| crystal | symmetry | method | net magnetic moment [μB/atom] |
|---|---|---|---|
| CeMnO5As | C2/c | r2SCAN+U | 0.8 |
| AmCoFrS3 | Cmcm | r2SCAN+rVV10 | 0.0 |
| Na2UTiTe4 | P2/m | r2SCAN+rVV10 | 0.5 |
| BiMnMg14 | P-6m2 | r2SCAN meta-GGA | 0.0 |